Compound, Space group, Case, Theory, Remark, Result
"W(NtBu)2(NMe2)2 adsorbed on Ge(100)-(2×1), with one OH and one H on each dimer, and every OH on the same side of the row", -, molecularly adsorbed at 0.39 per nm², RPBE-D3//r2SCAN+rVV10, not checked against measurements, adsorption energy (negative if bound) -0.86 eV
amorphous phase of In-Ga-Zn-O with 5:1:6 cation stoichiometry, -, "In atom (bonded to 6 O; 2.78 Å from the defect) at interstitial H (charge +1; as a hydroxyl; nearest metals In at 2.6 Å, Zn at 2.7 Å, In at 2.8 Å, In at 2.8 Å and Ga at 2.9 Å)", LAK on r2SCAN geometries, "such values missed their lab check, which had only other elements; a learned potential made the glass; the sign means little, as η is near 1", quadrupole coupling C_Q of ¹¹⁵In 213 MHz
InP (F-43m) with Ca on 1.56% of the In sites (3.1×10²⁰ cm⁻³), -, "periodic array of neutral dopants, at the undoped r2SCAN+rVV10 lattice, no spin-orbit coupling", r2SCAN, not checked against measurements, Fermi level below the valence band edge (undoped host with as many holes in rigid bands) 0.112 eV; density of states at the Fermi level (undoped host with as many holes in rigid bands) 4.2e+21 per eV per cm³
cubic Al1 Os1, "Pm-3m, cubic", "freestanding [110]-oriented nanowire, 0.57 nm in diameter,, 8 atoms/cell, cell formula Al₄Os₄, 300 K, I ∥ wire axis", r2SCAN, "not checked against measurements; partly reconstructed from the ideal cut; gapped, so only thermal carriers conduct and the value is very unsure", ballistic conductance 0.407 G₀; ballistic conductance per cross-sectional area 0.124 ×10¹⁵ S/m²; ratio to the bulk's ballistic conductance per area 0.0913; ratio to the bulk's conductivity (at the same constant relaxation time) 0.0362
Pd on Al sites at the (211) twin boundary in θ-CuAl₂, -, one segregated atom for every 0.74 nm² of boundary, PBEsol, not checked against measurements, Rice-Wang change in the work of separation per solute atom (negative if embrittling) (solute left where the cleavage finds it) 0.58 eV
CHOH(ads) → CH(ads) + OH(ads) on mixed-terminated (Hf/N) HfN(100), -, -, harmonic transition-state theory on rev-vdW-DF2, this method missed its lab check on barriers, "log10 of the forward rate constant in s⁻¹ (200 °C) 8.8; log10 of the forward rate constant in s⁻¹ (300 °C) 9.4; log10 of the forward rate constant in s⁻¹ (400 °C) 9.8; log10 of the backward rate constant in s⁻¹ (300 °C, per site at unit coverages) -5.0"
"fluorinated monoclinic HfO2(001), with 7.6 bridging F per nm²", -, "F atom (in ClF2; bonded to Cl; F-Cl 1.65 Å) of reacted ClF3 (split into ClF2 (on O) and F (on Hf)), coverage 0.95 per nm²", PBEsol ΔSCF on r2SCAN+rVV10 geometries, "its lab check passed, but had no case like this; one of several forms of this termination; the surface is metastable, as it has a lower form; other products may be lower; less sure, as electrons probably drifted into a level that the hole pulls down", "core-level F 1s binding energy (from the vacuum level of the adsorbate-free surface, calibrated to one measured line) 692.37 eV"
P21/c-phase ZrO₂ with 6.25% of the cation sites taken by La and 3.12% of the anion sites taken by H, -, "cell and ions relaxed to zero stress, single Zr₃₀La₂O₆₂H₂ SQS cell", r2SCAN+rVV10, not checked against measurements, energy relative to the polar Pca21 phase -8.0 meV per formula unit
a-Al₂O₃/a-InGa₃Zn₂O₈ stack, -, added N atom (bonded to 3 Al at 1.84 to 1.96 Å; 5.2 Å into the amorphous Al2O3 from the interface) at an O vacancy with added N (charge 0; spin moment 1 μB; 5.2 Å into the amorphous Al2O3 from the interface) in a stack, HSE06, one small model of the interface; includes a wider rearrangement of the stack, intrinsic-atomic-orbital (IAO) charge of N (ground state) -0.75 e
amorphous phase of In-Ga-Zn-O with 1:4:1 cation stoichiometry, -, "O atom (bonded to 2 Ga and 1 Zn; 3.18 Å from the defect) at an O vacancy holding two H (charge +2; as one H on metal and a hydroxyl; the missing O was bonded to 3 Ga; nearest metals Ga at 1.5 Å, Zn at 2.9 Å, Ga at 3.0 Å, Ga at 3.0 Å and Ga at 3.0 Å)", r2SCAN, "not checked against measurements; a learned potential made the glass; includes a lasting rearrangement of the glass; without the cell's charged background, about 0.2 eV higher per unit of positive charge; with the core hole its sign may differ", initial-state O 1s binding-energy shift (relative to its element's mean in the defect-free film) 0.77 eV; initial-state O 1s binding-energy shift (relative to the same atom without the defect) 0.41 eV
C diffusion along the coincidence interface of Ru(0001) with Ta-terminated WC-type TaN(0001), -, "16:13 lattice match, 13.9° rotation, strains of 2.2% and 2.2% in TaN", r2SCAN, "this method missed its lab check; an idealized interface; metastable, as the host can rebuild around the defect", energy of the substitutional C above the most stable state of C there 2.76 eV
clean (110) surface of InP, -, "O atom (bonded to Ru, and to P of the surface; one of 2 alike) of intact adsorbed RuO4, surface concentration Γ = 0.68 nm⁻²", HSE06 ΔSCF on r2SCAN+rVV10 geometries, "not checked against measurements; partly dissociated, with a bond stretched by over 18%; at best metastable, as a reacted form is lower", core-level O 1s binding-energy shift (relative to O bonded to Ru in gaseous RuO4) -4.45 eV
V_O in amorphous In-Ga-Zn-O (In:Ga:Zn = 1:3:2 at. ratio), -, "number of atoms: 168, sample index: 3, Fermi level: CBM, reference: ½O₂", HSE06 (relaxed in HSE06), a learned potential made the glass; not checked against measurements, lowest formation energy plus long-range migration barrier (charge +2) 4.28 eV
H2 adsorbed on Al/Rh-terminated RhAl(110) precovered with 8.9 CH3 per nm², -, 1.01 nm² cell, RPBE//rev-vdW-DF2, the same calculation in rev-vdW-DF2 missed its lab check on clean surfaces, adsorption energy (negative if bound) 0.02 eV
α-AlF₃(01-12) at its sixfold-coordinated site, -, "ligand transfer F* + BBr3 → Br* + BFBr2, which hands Br to a top Al atom (originally bonded to 6 F), A = 1.92 nm² per surface cell", ωB97M-V//r2SCAN+rVV10, not checked against measurements, energy of the most strongly bound state found (relative to the separated reactants) -1.62 eV; reaction energy (from the most strongly bound state found to the separated products) 1.24 eV
"GaN(0001), with three F for every four top Ga atoms", -, "etch step *GaF2 + HF(g) → *GaF2-F + H (on 1 N) (HF splitting its H-F bond), 1.05 nm² cell", HSE06-D3(BJ)//r2SCAN+rVV10, not checked against measurements; other bonds change too; the polar slab has an unscreened field; the product isn't quite the equation's, reaction energy (from the separated reactants to the product) -0.28 eV